Calculated properties

[r2SCAN ΔSCF on HSE06 geometries] Si₃N₄/GaN structure with polar interfaces, Si atom (bonded to 3 N at 1.65 to 1.72 Å and 1 Si at 2.26 Å; 2.1 Å from the defect's centre; 5.0 Å into the amorphous Si3N4 from the interface at the N face (000-1) of GaN) at an N vacancy (charge +1; 5.1 Å into the amorphous Si3N4 from the interface at the Ga face (0001) of GaN) in a stack (remark: atoms' shifts narrowly missed their lab check; one small model of the interface; includes a wider rearrangement of the stack; atoms move off their sites; the frozen core made Si's shifts 12% too large in test molecules): Si 2p core-electron binding energy shift (ΔCEBE), zeroed at the interior average of the amorphous Si₃N₄ film without the defect = -0.27 eV
[ωB97X-D3(BJ)] gaseous Cu(CO)⁺, singlet, cation of: carbonylcopper: distance between the copper and carbon atoms = 1.926 Å
[transition-state theory on rev-vdW-DF2//r2SCAN+rVV10] clean (0001) facet of Co, reaction MoO2Cl2 → MoOCl2* + O* at a full inhibitor layer of butanethiol (bound by BuSH → C4H9S* + ½ H2; 6.1 per nm²), 1.47 nm² cell, gas at 10 Pa (remark: not checked against measurements; from a constrained structure, not a true saddle; the inhibitors move aside, over an unknown barrier; the product can fall back, so it assumes a further step that takes 1 s; the top may be a constrained point on the way into the layer; with estimated vibrations): log₁₀ of the net reaction rate per surface site (s⁻¹) at 250 °C, side reactions ignored = -24.4, log₁₀ of the net reaction rate per surface site (s⁻¹) at 400 °C, side reactions ignored = -21.9, log₁₀ of the net reaction rate per surface site (s⁻¹) at 550 °C, side reactions ignored = -20.3
[r²SCAN] w-ZnO:Ca with Ca at 8.33% of cation sites, (0001) film at +3% biaxial strain, one quasi-random Zn44Ca4O48 cell (remark: not checked against measurements): c-axis longitudinal acoustic velocity with piezoelectric stiffening = 5.79 km s⁻¹
[HSE06 on r2SCAN geometries] non-crystalline In–Ga–Zn oxide with [In]:[Ga]:[Zn] = 4:2:3, Zn atom (bonded to 4 O at 1.91 to 2.10 Å), defect-free, quenched sample 3 (remark: such values missed their lab check; a learned potential made the glass): QCC C_Q for Zn-67 = -26.3 MHz
[LAK on r2SCAN geometries] amorphous Ga₂O₃, Ga atom (bonded to 4 O; 3.67 Å from the defect) at an O vacancy holding one H (charge -1; as H on metal; the missing O was bonded to 4 Ga; nearest metals Ga at 1.2 Å, Ga at 1.5 Å, Ga at 3.2 Å, Ga at 3.4 Å and Ga at 3.4 Å) (remark: such values missed their lab check; a learned potential made the glass; metals trap two of the electrons, and in HSE06 such forms are almost never as stable as charge +1): quadrupole interaction constant C_Q of the ⁷¹Ga nucleus = 15.0 MHz
[r²SCAN] intermetallic Al₆Re in Cmcm, Re_Al center, site of multiplicity 8 and symmetry ..m: ΔV_rel, 112-site supercell = -1.1 Å^3
[TASK] HfO₂/Si(001) interface with a nearby oxygen vacancy, 2.6 Å into the amorphous HfO2 from interface 2, the lower (001) face of Si against HfO2, at a site bonded to 3 Hf (remark: one site in one model; a lower structure may be missing; the same calculation in HSE06 missed its lab check): defect effective U parameter centered on charge state +1 = 0.48 eV
[r2SCAN ΔSCF on r2SCAN+rVV10 geometries] bare Mo(110), C atom (in C4H9S; bonded to 2 H and 2 C; the higher in binding energy of 2 such) of reacted BuSH (split into C4H9S (on Mo) and H (on Mo)), coverage 0.89 per nm² (remark: not checked against measurements; other products may be lower): core-level C 1s binding-energy shift (relative to C bonded to 2 H and 2 C in gaseous BuSH, 1.52 and 1.53 Å from its heavy neighbours, after adding the adsorbate-free surface's work function) = -0.97 eV, initial-state part of the C 1s shift (relative to C bonded to 2 H and 2 C in gaseous BuSH, 1.52 and 1.53 Å from its heavy neighbours, after adding the adsorbate-free surface's work function) = 0.90 eV, final-state (screening) part of the C 1s shift (relative to C bonded to 2 H and 2 C in gaseous BuSH, 1.52 and 1.53 Å from its heavy neighbours, after adding the adsorbate-free surface's work function) = -1.87 eV
[r2SCAN+rVV10] amorphous SiO₂ (4.1 OH/nm²), etch step (*O)3SiF + HF(g) → (*O)2SiF2 + *OH (HF breaking the Si-O back bond), at a site where one Si atom starts bonded to F at 1.58, O at 1.60, O at 1.61, O at 1.63 Å, 1.45 nm² cell (remark: one patch of a glass that a learned potential made; one site of one small amorphous model; the reference surface relaxed to a lower form; the surface is metastable, as it has a lower form): difference in zero-point energy between the transition state and the adsorbed state (TS minus adsorbed) = -0.08 eV, ZPE correction to the transition-state energy (vs. separated reactants) = 0.00 eV, change in zero-point energy on adsorption, before reaction = 0.08 eV, zero-point energy correction to the reaction energy, from separated reactants to product = 0.09 eV
[r2SCAN ΔSCF on r2SCAN+rVV10 geometries] clean a-InGaZnO₄ slab, surface Zn atom (bonded to 3 O, and to Cl of the adsorbate; 1.5 Å below the adsorbate-free surface's top heavy atom) beside reacted Cl2 (split into Cl (on Zn) and Cl (on O and Zn)), coverage 0.86 per nm² (remark: its lab check passed, but had no case like this; one small patch, and a learned potential made the glass; other products may be lower): Zn 2p3/2 BE shift from the substrate signal = 0.33 eV, initial-state Zn 2p3/2 chemical shift referenced to the substrate signal = 0.22 eV, relaxation contribution to the Zn 2p3/2 chemical shift with respect to the substrate peak = 0.11 eV
[r2SCAN+rVV10] monoclinic (P21/c) ZrO2 with Ti on 6.25% of the cation sites, clamped to the polar phase's (001) plane at -1% biaxial strain, in its own lowest orientation, one quasi-random Zr30Ti2O64 cell: average Bader charge of Ti = 2.35 e, average Bader charge of Zr = 2.68 e, average Bader charge of O = -1.33 e
[PBEsol ΔSCF on r2SCAN+rVV10 geometries] hydroxylated wz-ZnO(0001) (5.6 μ-OH nm⁻²), F atom (in C2F3O2; bonded to C; one of 3 alike) of the adsorbed product of the step OH* + CF3COOH → O2CCF3* + H2O, coverage 0.92 per nm² (remark: not checked against measurements; the slab has an unscreened polarization field; the product may have lower forms): F 1s binding energy shift relative to F bonded to C in gas-phase CF₃COOH = -2.57 eV
[rev-vdW-DF2//r2SCAN+rVV10] β-ZrF₄(1̄11) slab, reaction Zr* + 4 F* + 2 Si(CH3)3(OCH3)(g) → Zr vacancy + ZrF2(OCH3)2(g) + 2 SiF(CH3)3(g) at a top Zr atom (originally bonded to 6 F), 1.80 nm² cell (remark: r2SCAN+rVV10 missed its lab check on which materials etch): overall reaction energy, normalized per atom removed = 1.79 eV
[transition-state theory on r2SCAN+rVV10] bare Ru(0001), reaction [CH3O3S]* + HfCl4 → Cl* + [CH3O3S]HfCl3* at a full inhibitor layer of methanesulfonic acid (bound by MeSO3H → CH3SO3* + ½ H2; 5.7 per nm²), 1.57 nm² cell, gas at 10 Pa (remark: not checked against measurements; from a constrained structure, not a true saddle; the product can fall back, so it assumes a further step that takes 1 s; the top may be a constrained point on the way into the layer; with estimated vibrations): log₁₀ of the net reaction rate per surface site (s⁻¹) at 150 °C, side reactions ignored = -8.0, log₁₀ of the net reaction rate per surface site (s⁻¹) at 250 °C, side reactions ignored = -6.5, log₁₀ of the net reaction rate per surface site (s⁻¹) at 350 °C, side reactions ignored = -6.4
[r2SCAN-D4//ωB97X-D3(BJ)] gas-phase ion-pair dissociation e⁻ + NiHCl → NiCl⁺ + H⁻ + e⁻ (remark: not checked against measurements): 0 K thermochemical threshold energy = 10.85 eV
[r2SCAN+rVV10] (100) surface of Si₀.₅Ge₀.₅ in the 2×1 reconstruction with one H at each end of every dimer, etch step (*GeH)(*Si)2SiH + HCl(g) → (*GeH)(*Si)SiHCl + *SiH (HCl breaking the Si-Si back bond), at the Si that starts bonded to H at 1.49, Si at 2.35, Si at 2.36 and Ge at 2.46 Å, whose 2.36 Å bond breaks, 1.22 nm² cell (remark: its k-points omit Γ, so the gap may be too wide; one random arrangement of the alloy): position of the slab's highest filled level prior to reaction, with the vacuum level set to zero = -5.06 eV, lowest unoccupied level of the slab relative to the vacuum level before reaction = -3.38 eV
[r2SCAN molecular dynamics] W(100) without adsorbates, one impact of a neutral 15 eV He atom, incident along the normal, on a line that passes 0.81 Å from W at the top and 1.67 Å from W 1.5 Å below the top, slab at 0 K, depths below the host's highest atom, negative above it (remark: one trajectory, not a mean): change in potential energy ΔU at t = 14.1 fs = 2.85 eV, change in potential energy ΔU at t = 16.8 fs = 2.80 eV, change in potential energy ΔU at t = 22.5 fs = 6.14 eV, change in potential energy ΔU at t = 28.5 fs = 1.13 eV, change in potential energy ΔU at t = 31.1 fs = 0.59 eV, change in potential energy ΔU at t = 36.1 fs = 0.28 eV
[r2SCAN+rVV10] O_N at the 180° (213̄0) domain wall in wurtzite AlN, an IDB* with a kink every 2½ cells, whose step moves those kinks, charge +1, one defect per 82 Å² of wall (remark: not checked against measurements; uncorrected for its images' field, which can attract the wall): ΔE‡ of the domain-wall step through the defect, easier direction = 0.857 eV, energy barrier for the domain wall to step through the defect in the harder direction = 0.859 eV, E_a for domain-wall motion past the defect (overall, easy direction) = 1.166 eV, overall barrier to wall passage through the defect, higher-barrier direction = 1.234 eV
[optB88-vdW//r2SCAN+rVV10] native oxide of tungsten, modeled as amorphous WO₃ with 4.1 OH per nm², reaction Ru(EtCp)(NC4H4) → RuC11H13N(H)* (in which the surface's O-H bond parts, with what it took from the surface in brackets; Ru(EtCp)(NC4H4) = (ethylcyclopentadienyl)(pyrrolyl)ruthenium), 1.46 nm² cell (remark: not checked against measurements; one patch of a glass that a learned potential made): reaction energy to the adsorbed products, relative to the separated reactants = -1.73 eV
[r2SCAN+rVV10] a free-standing (110) film of 8 cation layers cut from polar orthorhombic (Pca21) Hf0.5Zr0.5O2, polar axis c, Hf and Zr in alternate planes, with 1 × (O replaced by 2 Cl) on each face per 37 Å² cell (remark: not checked against measurements): mean bond length in cation plane 1 from each surface, averaged over both sides = 2.165 Å, mean bond length in cation plane 2 from each surface, averaged over both sides = 2.127 Å, mean bond length in cation plane 3 from each surface, averaged over both sides = 2.137 Å, mean bond length in cation plane 4 from each surface, averaged over both sides = 2.136 Å
[transition-state theory on ωB97M-V//r2SCAN+rVV10] amorphous Si₃N₄ with surface densities of 4.3 NH₂ and 4.3 NH per nm², reaction [C4H7O2]* + HfCp(NMe2)3 → NMe2* + [C4H7O2]Hf(C5H5)(NMe2)2 (HfCp(NMe2)3 = (cyclopentadienyl)tris(dimethylamido)hafnium) at a full inhibitor layer of butanoic acid (bound by nPrCOOH + NH2* → C4H7O2* + NH3; 4.3 per nm²), 1.16 nm² cell, gas at 10 Pa (remark: not checked against measurements; from a constrained structure, not a true saddle; its edge-sharing tetrahedra may be unusually reactive; one patch of a glass that a learned potential made; the slab has a lower form; with estimated vibrations): log k (base 10, k in s⁻¹) for the surface reaction from the adsorbed state at 250 °C = -51.1
[r²SCAN] amorphous In-Ga oxide (In:Ga = 1:5), O atom (bonded to 3 Ga; 3.26 Å from the defect) at interstitial H (charge -1; as a hydroxyl; nearest metals Ga at 2.5 Å, Ga at 2.5 Å, Ga at 2.7 Å, Ga at 3.0 Å and Ga at 3.1 Å) (remark: such values missed their lab check; a learned potential made the glass; metals trap two of the electrons, and in HSE06 such forms are almost never as stable as charge +1; includes a lasting rearrangement of the glass): C_Q(¹⁷O) = 6.31 MHz, quadrupole asymmetry parameter η = 0.39
[transition-state theory on optB88-vdW//r2SCAN+rVV10 (no better than guessing on published processes)] bare TiN(100) versus amorphous SiO2 with 4.1 OH per nm², initial uptake of MoOCl4 after the inhibitor bis(dimethylamino)dimethylsilane (100 Pa; a full layer wherever it stays), precursor at 10 Pa (remark: r2SCAN+rVV10 missed its lab check on sticking probabilities; first steps on ideal surfaces, not a film's selectivity; one patch of a glass that a learned potential made; the slab has a lower form; this approach missed its lab check on selectivity): log₁₀ of the uptake-rate ratio of TiN(100) to SiO₂ at 250 °C = 7.9
[PBEsol] Pd_3 cluster on the clean Ti-terminated TiN(111) surface, lowest form found, unreacted with the surface (remark: the same calculation in r2SCAN+rVV10 missed its lab check; includes a change of the slab's own moment; the slab's magnetism may be an artefact): energy per atom above the bulk-metal reference = -0.74 eV, E_b/n relative to isolated gas-phase atoms (positive = bound) = 5.18 eV
[r2SCAN with half a core hole] non-crystalline In–Ga–Zn oxide with [In]:[Ga]:[Zn] = 1:3:6, O atom (of a hydroxyl; neighbours Ga at 1.86 Å (which has 4 O), Zn at 1.91 Å (4 O); H at 1.005 Å; 1.0 Å from the defect) at interstitial H (charge +1; as a hydroxyl; nearest metals Zn at 2.4 Å, Ga at 2.5 Å, Zn at 2.6 Å, Zn at 2.8 Å and Zn at 2.9 Å), 1 eV broadening, energy scale calibrated to ZnO's measured peak (remark: not checked against measurements; a learned potential made the glass): peak absorption cross section at the oxygen K edge (1st peak out of 2) = 1.55 Mb, maximum cross-section σ_max of O K-edge absorption peak 2 of 2 = 0.56 Mb
[RPBE + transition-state theory with r2SCAN vibrations] intermetallic Ni₅Al₃ in Cmmm, Ni–Al vacancy pair, with the a axis shorter than b (remark: the same calculation in r2SCAN missed its lab check on diffusion in compounds; a lower path may exist): log10(D_defect,a / cm² s⁻¹) at 300 °C = -13.6
[PBE0-D3(BJ)//ωB97X-D3(BJ)] gas-phase ion-pair formation e⁻ + Ga(Me-amd) → Ga⁺ + Me-amd⁻ + e⁻, Me-amd: N,N'-dimethylacetamidinato (remark: not checked against measurements): 0 K thermochemical threshold energy = 8.03 eV
[HSE06 at r2SCAN's lattice] 4H-carborundum, C_Si-Hᵢ associate, 4H polytype, charge 0, Cs symmetry, local vibrational mode: the 2nd highest of 5, a bend or wag of H across its bond to C: harm. freq. = 1016 cm⁻¹
[r2SCAN+rVV10] hydrogenated a-C containing 36 atom % H (C₉₆H₅₄ supercell), one Kr atom, at one cell's bottleneck, centred 1.64 Å from the nearest atom of the undisturbed glass, closest contact Kr to H 2.14 Å, at the transition state (remark: the glass is a bond-switching model): maximum guest harmonic frequency in the frozen-host approximation = 230 cm⁻¹, 2nd highest harmonic eigenfrequency of the guest with the glass immobilised = 120 cm⁻¹
[PBEsol on r2SCAN+rVV10 geometries] tetragonal (P4mm) BaTiO₃(001) sandwiched between short-circuited Ag(001) electrodes, 17 cation planes thick, ending in BaO, fcc Ag strained to fit the film, abrupt single-domain model (remark: the same calculation in HSE06 missed its lab check; sensitive to the k-mesh): electron SBH at the interface on the tail side of the polarization vector = 1.08 eV, n-type SBH (polarization into the interface) = 0.39 eV, hole barrier Φ_h at the interface with negative bound polarization charge = 0.72 eV, p-type Schottky barrier with polarisation pointing towards the interface = 1.41 eV
[ωB97M-V//ωB97X-D3(BJ)] gas-phase dissociative ionization e⁻ + AlH(OtBu) → AlH⁺ + OtBu + 2 e⁻ (remark: not checked against measurements): 0 K thermochemical threshold energy = 11.53 eV